Simulation summary

| crystal | space group | system | theory | remark | result |
|---|---|---|---|---|---|
| hexagonal NiHfP | No. 187 | iron dopant on a nickel site ($\mathrm{Fe_{Ni}}$), 1-in-12 replacement | DFT-r2SCAN | - | density of states within about 0.4 eV of the Fermi energy 0.446 states/eV per atom |
| monoclinic GaAg$_{2}$Sr$_{2}$ | No. 15 | - | SOGGA | doubtful: it includes the strain energy of another functional's geometry | formation energy from the elements -0.3 eV/atom |
| LiLuSTe | P3m1 | (11-20) surface, 12.2 Å film | HISS+SOC | - | calculated direct band gap 3.092 eV |
| Ta5RhPt4 | P4/mmm | (101) surface, 8.3 Å film | DFT-PBEsol | - | work function 4.6 eV |
| BaScAs | P4/nmm | (101) surface, 15.9 Å film | HISS | doubtful: it includes the strain energy of another functional's geometry | surface energy 0.9 J/m² |
| orthorhombic RhCr | No. 65 | (100)-oriented surface, film 5.7 angstroms in thickness | vdW-DF-C09 | doubtful: it includes the strain energy of another functional's geometry | surface energy 3.4 J/m² |
| monoclinic FeCrMn$_{2}$Mo$_{2}$ | No. 12 | - | DFT (LDA) | - | calculated bandgap energy 0.0 eV |
| trigonal CrMoC | No. 156 | neutral chromium antisite on the molybdenum site ($\mathrm{Cr_{Mo}}$), relative to the pure elements, supercell of 27 atoms | DFT-PBEsol | - | formation energy E$_{f}$ 0.1 eV |